According to PBE0-D3(BJ) on r2SCAN+rVV10 geometries, one CO molecule in P2O5-SiO2 glass with an atomic ratio Si:P of 8:1 (model composition Si₃₂P₄O₇₄) (guest in the most stable position of one cell, its centre 3.19 Å from the nearest atom of the empty glass, nearest guest–host pair C–O at 3.13 Å) (remark: not checked against measurements; the glass is a bond-switching model) has a solution energy (from the free gas, negative if bound) of -0.35 eV.
According to PBE0-D3(BJ) on r2SCAN+rVV10 geometries, one Ar atom in amorphous-phase TiO₂ (guest in the most stable position of one cell, its centre 2.5 Å from the nearest atom of the empty glass, nearest guest–host pair Ar–O at 2.78 Å) (remark: not checked against measurements; a learned potential made the glass) has a solution energy (from the free gas, negative if bound) of 0.42 eV.
According to RPBE on rescaled r2SCAN geometries, F at a vacancy trap on the Ti sublattice of TiSi [No. 62] (F coordinated by 3 Ti and 3 Si, vacancy formation energy included, F referenced to F₂ gas and removed Ti to elemental Ti) (remark: not checked against measurements) has a solution energy (without zero-point energy) of 1.61 eV and a solution energy (with zero-point energy from r2SCAN) of 1.63 eV.
According to PBE0-D3(BJ) on r2SCAN+rVV10 geometries, one N2 molecule in Si₄₀C₄₄H₆₀ model of a-SiC:H at 42 at% H (guest in the most stable position of one cell, its centre 2.3 Å from the nearest atom of the empty glass, nearest guest–host pair N–H at 2.43 Å) (remark: not checked against measurements; the glass is a bond-switching model) has a solution energy (from the free gas, negative if bound) of 0.01 eV.
According to PBE0-D3(BJ) on r2SCAN+rVV10 geometries, one H2 molecule in amorphous-phase HfO₂ (guest in the most stable position of one cell, its centre 2.14 Å from the nearest atom of the empty glass, nearest guest–host pair H–O at 2.08 Å) (remark: not checked against measurements; a learned potential made the glass; bonds of the glass change; for the intact gas, which may also react with the glass) has a solution energy (from the free gas, negative if bound) of 0.13 eV.
At the PBEsol on r2SCAN geometries level, Ga incorporated on the Al sublattice (Ga_Al) in NiAl [No. 221] (remark: not checked against measurements) shows a solution energy (against bulk Ga and bulk Al) of 0.50 eV.
At the HSE06 on r2SCAN geometries level, interstitial Ni in amorphous Si₃N₄ (charge state +1, EF at midgap, averaged over the lowest-energy site of each cell) (remark: not checked against measurements; a learned potential made the glass; the guest binds to a flaw of the glass in some cells) shows a solution energy (against a free Ni atom) of -2.80 eV.
At the PBEsol on r2SCAN geometries level, Al incorporated on the Ti sublattice (Al_Ti) in Ti₂N [No. 136] (remark: not checked against measurements) shows a solution energy (against bulk Al and bulk Ti) of 1.89 eV.